Calculated properties

Compound & Symmetry & Case & experiment & Functional & Remark & Result \\
\hline
Cs3KAg2As2 & Pm & - & - & PET-OMat-S (machine-learned potential) & - & isotropic shear modulus μ (Hill approximation) 5.67 GPa; E_Hill 14.86 GPa; VRH Poisson's ratio 0.310; longitudinal sound velocity vl (polycrystalline) 2.139 km s⁻¹; aggregate shear-wave velocity VS 1.123 km s⁻¹; ΘD (elastic) 112.2 K \\
MgSnSi2O7 & C2, no. 5 & - & - & PBE & - & isotropic shear modulus μ (Hill approximation) 68.49 GPa; E_Hill 178.0 GPa \\
H2ZnSiO4 & Pm, no. 6 & - & - & MACE-MPA-0 (machine-learned potential) & - & isotropic shear modulus μ (Hill approximation) 78.62 GPa; E_Hill 189.7 GPa; VRH Poisson's ratio 0.206; longitudinal sound velocity vl (polycrystalline) 7.078 km s⁻¹; aggregate shear-wave velocity VS 4.306 km s⁻¹; ΘD (elastic) 713.9 K \\
Cs2PbF6 & Fm-3m, no. 225 & on the lattice of Cs2GeF6 & - & PBE+D3 & - & isotropic shear modulus μ (Hill approximation) 8.15 GPa; E_Hill 22.14 GPa; stiffness matrix element C11 34.81 GPa; stiffness matrix element C12 21.41 GPa; stiffness matrix element C44 9.30 GPa \\
cuprous selenide & Pn-3m, no. 224 & - & - & revPBE & doubtful & isotropic shear modulus μ (Hill approximation) 2.53 GPa; E_Hill 7.45 GPa; stiffness matrix element C11 45.61 GPa; stiffness matrix element C12 41.18 GPa; stiffness matrix element C44 2.77 GPa; VRH Poisson's ratio 0.471 \\
ordered InP0.5Sb0.5 & P3m1, no. 156 & - & - & PBE+D3 & doubtful & isotropic shear modulus μ (Hill approximation) 21.29 GPa; E_Hill 55.56 GPa; stiffness matrix element C11 75.69 GPa; stiffness matrix element C12 38.28 GPa; stiffness matrix element C13 24.70 GPa; stiffness matrix element C33 101.3 GPa \\
BaSr2Ti3O9 & Cmmm, no. 65 & - & - & rigid-ion Morse (force field) & - & isotropic shear modulus μ (Hill approximation) 92.16 GPa; E_Hill 233.4 GPa; VRH Poisson's ratio 0.266; longitudinal sound velocity vl (polycrystalline) 7.327 km s⁻¹; aggregate shear-wave velocity VS 4.135 km s⁻¹; ΘD (elastic) 592.8 K \\
lithium arsenide & Fm-3m, no. 225 & - & - & PET-OMat-S (machine-learned potential) & - & isotropic shear modulus μ (Hill approximation) 29.95 GPa; E_Hill 71.41 GPa; stiffness matrix element C11 54.47 GPa; stiffness matrix element C12 30.72 GPa; stiffness matrix element C44 54.61 GPa \\
Mg4CuGaO6 & P2/m & - & - & SevenNet-l3i5 (machine-learned potential) & - & isotropic shear modulus μ (Hill approximation) 72.85 GPa; E_Hill 185.6 GPa; VRH Poisson's ratio 0.273; longitudinal sound velocity vl (polycrystalline) 7.157 km s⁻¹; aggregate shear-wave velocity VS 3.996 km s⁻¹; ΘD (elastic) 616.8 K \\
Li2MgSn & P6_3/mmc, no. 194 & - & - & PBEsol & - & isotropic shear modulus μ (Hill approximation) 23.86 GPa; E_Hill 57.46 GPa; stiffness matrix element C11 88.73 GPa; stiffness matrix element C12 31.18 GPa; stiffness matrix element C13 0.33 GPa; stiffness matrix element C33 63.02 GPa \\
wurtzite GaAs & P63mc & - & GaAs (F-43m): shear modulus = 48.7 GPa, Young's modulus = 116 GPa, transverse speed of sound = 3.35 km/s (300 K); GaAs (zincblende, F-43m): Debye temperature = 346 K (from elastic constants) & RPBE & doubtful: differences from other cells or methods may come from unequal k-meshes, smearings or other settings & isotropic shear modulus μ (Hill approximation) 38.69 GPa; E_Hill 94.45 GPa; aggregate shear-wave velocity VS 2.840 km s⁻¹; ΘD (elastic) 319.8 K \\
Cu3Co2Ni3 & P-4m2, no. 115 & - & - & PET-OMat-S (machine-learned potential) & - & isotropic shear modulus μ (Hill approximation) 73.03 GPa; E_Hill 192.8 GPa; stiffness matrix element C11 229.7 GPa; stiffness matrix element C12 154.3 GPa; stiffness matrix element C13 150.4 GPa; stiffness matrix element C33 239.7 GPa \\
MnCoB2 & Pmn2_1, no. 31 & - & - & SevenNet-l3i5 (machine-learned potential) & - & isotropic shear modulus μ (Hill approximation) 103.6 GPa; E_Hill 275.6 GPa \\
ordered PdGe0.5Si0.5 & P2_1, no. 4 & - & - & SevenNet-l3i5 (machine-learned potential) & doubtful: it relaxed to a cell whose proportions differ from the given one's by over 8% & isotropic shear modulus μ (Hill approximation) 17.26 GPa; E_Hill 49.70 GPa; VRH Poisson's ratio 0.440; longitudinal sound velocity vl (polycrystalline) 4.348 km s⁻¹; aggregate shear-wave velocity VS 1.423 km s⁻¹; ΘD (elastic) 194.3 K \\
TaNb3P4 & Pmm2 & - & - & MACE-MPA-0 (machine-learned potential) & - & isotropic shear modulus μ (Hill approximation) 115.6 GPa; E_Hill 292.1 GPa; VRH Poisson's ratio 0.263; longitudinal sound velocity vl (polycrystalline) 6.790 km s⁻¹; aggregate shear-wave velocity VS 3.848 km s⁻¹; ΘD (elastic) 510.8 K \\
L10 AuPd & P4/mmm & - & - & MACE-MPA-0 (machine-learned potential) & - & isotropic shear modulus μ (Hill approximation) 37.55 GPa; E_Hill 103.4 GPa; stiffness matrix element C11 176.2 GPa; stiffness matrix element C12 102.1 GPa; stiffness matrix element C13 135.2 GPa; stiffness matrix element C33 165.3 GPa \\
CuCo7 & Cmm2, no. 35 & - & - & PET-OMat-S (machine-learned potential) & - & isotropic shear modulus μ (Hill approximation) 83.59 GPa; E_Hill 216.5 GPa; VRH Poisson's ratio 0.295; longitudinal sound velocity vl (polycrystalline) 5.637 km s⁻¹; aggregate shear-wave velocity VS 3.041 km s⁻¹; ΘD (elastic) 455.3 K \\
W2MoO9 & Cmmm, no. 65 & - & - & PET-MAD-S 1.6 (machine-learned potential) & - & isotropic shear modulus μ (Hill approximation) 110.7 GPa; E_Hill 271.9 GPa \\
Fe3CoPt8 & P2/m, no. 10 & - & - & PET-OMat-S (machine-learned potential) & not the ground state & isotropic shear modulus μ (Hill approximation) 88.43 GPa; E_Hill 229.2 GPa \\
Pt5SbPb & P4/mmm, no. 123 & - & - & PET-MAD-S 1.6 (machine-learned potential) & - & isotropic shear modulus μ (Hill approximation) 31.89 GPa; E_Hill 89.36 GPa; stiffness matrix element C11 190.5 GPa; stiffness matrix element C12 147.5 GPa; stiffness matrix element C13 125.1 GPa; stiffness matrix element C33 183.6 GPa \\
Bi3As5O12 & P1, no. 1 & - & - & SevenNet-0+D3(BJ) (machine-learned potential) & - & isotropic shear modulus μ (Hill approximation) 8.92 GPa; E_Hill 23.44 GPa; VRH Poisson's ratio 0.314 \\
yttrium(III) oxide & Pbcn, no. 60 & on the lattice of In2O3 & unstrained Y2O3 (Ia-3): shear modulus = 67 GPa, Young's modulus = 172 GPa (ceramic, 298 K) & MACE-MPA-0 (machine-learned potential) & - & isotropic shear modulus μ (Hill approximation) 59.53 GPa; E_Hill 164.8 GPa \\
zinc-blende SiGe & F-43m & - & - & PET-OMat-S (machine-learned potential) & - & isotropic shear modulus μ (Hill approximation) 53.24 GPa; E_Hill 128.3 GPa; energy relative to the Imm2 phase 9.71 meV per atom \\
FeCo2Pd & C2/m, no. 12 & - & - & EAM (force field) & - & isotropic shear modulus μ (Hill approximation) 51.07 GPa; E_Hill 140.1 GPa; VRH Poisson's ratio 0.371; longitudinal sound velocity vl (polycrystalline) 5.107 km s⁻¹; aggregate shear-wave velocity VS 2.310 km s⁻¹; ΘD (elastic) 337.3 K \\